{"compound": "C11H6Cl2FN", "space_group": "P-1", "method": "r2SCAN+rVV10", "mean C Bader volume [Å^3]": 9.7, "mean H Bader volume [Å^3]": 6.2, "mean N Bader volume [Å^3]": 15.4, "mean Cl Bader volume [Å^3]": 28.2, "mean F Bader volume [Å^3]": 16.8}
{"compound": "intermetallic Nb5Rh6Sn", "space_group": "Cmmm, orthorhombic", "method": "r2SCAN", "enthalpy of formation [eV per atom]": -0.45}
{"compound": "Mg3Mn3(AsO4)4", "space_group": "P21/c, monoclinic", "method": "HSE06", "computed energy gap [eV]": 3.64}
{"compound": "Na3Mg2IrO6", "space_group": "C2/m", "method": "HSE06", "computed energy gap [eV]": 1.57}